Computed values

According to Stillinger-Weber (force field), ordered Hg₀.₇₅Zn₀.₂₅Se₀.₅Te₀.₅ (R3m) has an elastic constant C44 of 16.87 GPa, a Poisson's ratio (Hill average) of 0.345, a longitudinal speed of sound in a polycrystal of 3.045 km/s, a transverse speed of sound in a polycrystal of 1.480 km/s and an elastic Debye temperature of 160.7 K.
At the DFT (PBEsol) level, the neutral Pd(La) defect in La₂Ir₃PdAl₄ (P4̄m2) (supercell size: 40 atoms, reference: pure elements) shows a formation energy of 2.46 eV.
According to DFT (PBEsol), mercury selenide (Pmmn) has a calculated band gap of 0.00 eV. When HgSe (F-43m) is measured, the band gap is 0.0 eV (zero-gap material).
According to DFT-LDA, ordered Sc₂Co₃In₀.₅Ga₀.₅ (P3̄m1) (remark: doubtful) has a density of states within about 0.4 eV of the Fermi level of 1.251 states/eV per atom, a spin polarisation near the Fermi level of -6.26 % and a largest spin moment on one atom of 0.100 μB.
According to HSE06 hybrid DFT, the Be(Sn) defect in K2NiF4-type barium orthostannate (1 of 5 replaced) has a calculated widest gap near the Fermi level of 3.140 eV, a calculated gap between filled and empty levels of 1.055 eV, a net spin moment of the cell of 2 μB and a largest spin moment on one atom of 0.480 μB.
According to r2SCAN meta-GGA, S substituting for As (site 1 of 5) in In7As5Sb2 (Cm) (1 in 15) has a lattice constant a of 7.684 Å, a lattice constant b of 4.436 Å, a lattice constant c of 25.18 Å, a mean distance from the doped site to its 4 nearest neighbours of 2.711 Å and a change in volume per atom of 0.338 %.
At the DFT-LDA level, a (110)-oriented Heusler TiCo₂Sn surface (Fm3̄m) (slab thickness = 4.2 Å) shows a work function of 4.05 eV.
According to SevenNet-0 (machine-learned potential), Ga₅Ge (Cmmm) has a bulk modulus of 48 GPa.
At the DFT (PBEsol) level, the La(Y) defect in YScIn₂N₄ (P2₁/m) (1 of 4 replaced) shows a calculated widest gap near the Fermi level of 0.971 eV and a calculated gap between filled and empty levels of 0.971 eV.
At the DFT (PBEsol) level, ScPtAg (P4/nmm) shows a density of states within about 0.4 eV of the Fermi level of 0.507 states/eV per atom.
At the optB88-vdW level, the neutral Sn(Au) defect (next to 1 Ag, 6 In and 1 Sn) in AgIn₆Au₅Sn₃ (P1) (supercell size: 30 atoms, reference: pure elements) (remark: doubtful: it includes the strain energy of another functional's geometry) shows a formation energy of 1.12 eV.
At the revTPSS level, Rb3BiS4 (I-43m) shows a volume of 33.9 Å³ per atom.